Crystal & Space group & Case & Functional & Result \\
\hline
brookite TiO$_{2}$ & Pbca & Cu interstitial defect & r²SCAN, against HSE06's band edges & deepest defect energy level (above the VBM or below the CBM, whichever is closer) 1.43 eV \\
wurtzite-stannite MgCu$_{2}$SiS$_{4}$ & - & H interstitial defect & r²SCAN+rVV10, against HSE06's band edges & deepest defect energy level (above the VBM or below the CBM, whichever is closer) 1.19 eV; donor depth below E$_{c}$ 1.91 eV; energy of the defect's acceptor level (E$_{VBM}$ = 0) 1.19 eV; formation energy of H_i⁺ at the VBM 0.88 eV \\
AcCN$_{2}$Cl & P2$_{1}$/m & B substituting for C & r²SCAN+rVV10, against HSE06's band edges & deepest defect energy level (above the VBM or below the CBM, whichever is closer) 1.17 eV; donor depth below E$_{c}$ 4.27 eV; dopant acceptor ionization energy E$_{A}$ − E$_{V}$ 1.17 eV \\
WZ InP & - & Mg interstitial defect & r²SCAN+rVV10, against HSE06's band edges & deepest defect energy level (above the VBM or below the CBM, whichever is closer) 0.08 eV \\